crystal & space group & lab value & functional & remark & result \\
\hline
NSnZr$_{3}$ & Cmcm, No. 63 & - & DFT-r2SCAN & - & average DOS within approximately ±0.2 eV of the Fermi level 0.437 states/eV per atom; shear modulus (VRH average) 71.70 GPa; Young's modulus (Voigt–Reuss–Hill average) 184.5 GPa; Poisson's ratio from the Hill-averaged bulk and shear moduli 0.287; polycrystalline longitudinal sound velocity 5.712 km/s; transverse sound velocity v$_{t}$ of the polycrystalline aggregate 3.124 km/s \\
CrS & P6$_{3}$/mmc, No. 194 & CrS (C2/c): ordered moment 3.4 μB (for Cr, 77 K) & r²SCAN+SOC & not the ground state & average DOS within approximately ±0.2 eV of the Fermi level 0.412 states/eV per atom; largest local spin magnetic moment μ$_{spin}$ 3.829 μ_B; largest single-atom μ$_{orb}$ (magnitude) 0.018 μ_B \\